We ran DFT (PBE) on niobium titanium oxide (NbTiO4) (Cmmm, orthorhombic) and found that its density of states within about 0.2 eV of the Fermi level is 0.596 states/eV per atom.

When the Au-Cu-In compound AuCuIn8 (C222, orthorhombic) ((001) biaxial strain, ε = -1.5%) is calculated with PET-OMat-S (machine-learned potential), the volume is 24.8 Å³ per atom.

When ruthenium boride (Ru2B3) (P63/mmc, hexagonal) ((0001) plane strained biaxially by +1%, remaining dimensions unchanged) is calculated with DFT-LDA, the density of states within about 0.2 eV of the Fermi level is 0.205 states/eV per atom, the energy relative to the unstrained cell is 4.051 meV/atom and the mean in-plane stress, positive in tension is 7.012 GPa.

When the Co-Pd-Cu-Sn compound CoPd3Cu2Sn6 (P-3m1, trigonal) (uniaxial strain ε = -1% along [0001]) is calculated with r2SCAN meta-GGA (remark: doubtful: the average over energy may be far from the value at the Fermi level itself, and can even change the other way), the density of states within about 0.4 eV of the Fermi level is 0.481 states/eV per atom.